First-principles data

Compound  Symmetry  Case  Theory  Remark  Result  experimental value
tetragonal Ag-Cu-In compound AgCuIn4  I422  +3% strain along [001], no Poisson relaxation  GGA-PBEsol  without LO-TO splitting  highest-frequency Γ mode without LO–TO splitting 165 cm⁻¹  -
tetragonal lead magnesium molybdenum oxide Pb2MgMoO6  I4/m  -  GGA-PBE  doubtful  directional harmonic mean hole mass ⟨1/mh*⟩⁻¹ 0.752 m_0  -
cubic BF4Li  P-43m  -  GGA-PBEsol  -  bulk modulus B 43 GPa  -
orthorhombic ordered InP0.875As0.125  Fmm2  -  GFN1-xTB (tight binding)  -  volume 26.8 Å3/atom  -
Ca2MoFeSi2  P-4m2  at 6 GPa  r²SCAN+rVV10  -  magnetization M 0.39 μB/atom  -
trigonal ordered W0.75Mo0.25N  P3m1  -  PET-OMat-S (machine-learned potential)  -  softest optical mode frequency at q = 0 (negative if unstable) 48.75 cm⁻¹  -
HgZnSe2  P3m1  -  PET-MAD-S 1.6 (machine-learned potential)  -  volume 26.1 Å3/atom  -
monoclinic copper indium aluminum oxide CuIn2Al3O8  Cm  (001)-plane biaxial strain: +0.8%  GGA-PBE  -  volume 11.5 Å3/atom  -
trigonal magnesium manganese telluride MgMnTe2  P-3m1  -  DFT-LDA  not the ground state  volume 24.5 Å3/atom  -
rhombohedral ordered Mg0.5Zn0.5O  R-3m  (0001)-plane biaxial strain: -1.5%  HSE06@PBE  -  calculated band gap Eg 4.58 eV  Mg0.5Zn0.5O (alloy): band gap = 4.5 eV (film, metastable solid solution)
rhombohedral AsCCrTi  R3m  -  GGA-PBEsol  -  theoretical density 6.448 g/cm^3; average nearest-neighbor distance 2.153 angstrom; unit cell dimension a 3.038 angstrom; length of lattice vector c 18.05 angstrom; average nearest-neighbor distance at the 6-coordinate As site 2.645 angstrom  -
orthorhombic ordered Sn0.5Ge0.5S2  Cmmm  -  GGA-PBE  -  electronic DOS in a window of about ±0.2 eV centered on the Fermi energy 0.160 states/eV per atom  -
monoclinic Ge11Si3  Cm  -  r²SCAN+D3(BJ)  doubtful: it includes the strain energy of another functional's geometry  enthalpy of formation 0.01 eV/atom  -
orthorhombic ordered Hf0.5Ti0.5O2  Pmc2_1  -  GGA-PBEsol  -  calculated direct band gap 3.069 eV  -
trigonal niobium molybdenum nitride NbMoN2  P-3m1  -  GGA-PBE  -  softest optical mode frequency at q = 0 (negative if unstable) 188.2 cm⁻¹  -
monoclinic lead titanium tin oxide Pb3Ti2SnO9  Cm  +1.5% biaxial strain in (001), no Poisson relaxation  MACE-MPA-0 (machine-learned potential)  -  E_strained − E_unstrained 3.928 meV/atom; avg. in-plane stress (+ = tension) 2.720 GPa  -
In3GaN4  Pm  -  GGA-PBE  -  volume 14.9 Å3/atom  -
CrB-type NiZr  -  (001)-plane biaxial strain: -0.8%  r²SCAN  -  electronic DOS in a window of about ±0.2 eV centered on the Fermi energy 0.565 states/eV per atom; average band velocity magnitude at EF 3.468 10⁵ m/s; E_strained − E_unstrained 1.255 meV/atom; avg. in-plane stress (+ = tension) -1.419 GPa  -
PtBi4  P4/nbm  -  GGA-PBE  -  softest optical mode frequency at q = 0 (negative if unstable) 40.82 cm⁻¹  -
CdSnPSb  R3m  at 2 GPa  GGA-PBEsol  -  unit cell dimension a 4.317 angstrom; length of lattice vector c 21.43 angstrom; theoretical density 5.530 g/cm^3; average nearest-neighbor distance 2.589 angstrom; shortest P nearest-neighbour distance 2.514 angstrom; longest P bond length in the first coordination shell 2.637 angstrom  -
Hf3S4Se2  P-3m1  -  rVV10  -  directional harmonic mean hole mass ⟨1/mh*⟩⁻¹ 0.317 m_0  -
orthorhombic strontium cadmium manganese oxide Sr3CdMn4O8  Pmmm  -  PBE+U  -  largest atomic spin magnetic moment 4.290 Bohr magnetons  -
orthorhombic ordered Ta0.25Nb0.75N  Pmm2  -  GGA-PBEsol  -  volume 10.7 Å3/atom  -
orthorhombic CMoNbSi  Pmm2  -  MACE-MPA-0 (machine-learned potential)  -  enthalpy of formation -0.08 eV/atom  -